DFT results

| Crystal | Space group | Case | Method | Result |
|---|---|---|---|---|
| Ba2MoO5 | P212121 | - | r2SCAN+U | formation energy -2.8 eV/atom |
| YSc2P2S | Immm | (150) slab | GGA-PBEsol | surface energy 1.0 J/m2 |
| Ta3C2N | R-3m | - | r²SCAN | formation energy -0.9 eV/atom |
| CrWO4 (chromium tungsten oxide) | Cmmm | - | r2SCANh | formation energy -2.3 eV/atom |